DFT results

1. wurtzite HgS: GGA-PBEsol (remark: doubtful) enthalpy of formation -0.22 eV/atom [observed: HgS (α (cinnabar), P3121): formation enthalpy -58.2 kJ/mol (298 K)]